DFT results

tetragonal NbTaMgO6 (P-421m, #113) by DFT (PBE) => computed Eg^dir 2.456 eV
hexagonal NbFeAs2Cl2 (P-6m2, #187) by DFT (PBE) (remark: doubtful: it includes the strain energy of another functional's geometry) => E_form -0.41 eV/atom
Au2BiScO4 (P-3m1), +1.5% biaxial strain in the (0001) plane by SevenNet-l3i5 (machine-learned potential) => volume per atom 16.7 Å³/atom
monoclinic GaIn4ScN6 (C2/m, #12) by MACE-MPA-0 (machine-learned potential) => bulk modulus B 167 GPa